formula & space group & method & formation energy [eV per atom] \\
\hline
Pb2Mg2SeSTe2 & Pm & N12 & -0.60 \\
Hf$_6$ZnAg$_5$ & Cmm2 & HSE & -0.11 \\
AuSeCl & P-1 & PET-OMat-S+D3(BJ) (machine-learned potential) & -0.27 \\
BaZrN$_2$ & P4/nmm & r²SCAN & -1.54 \\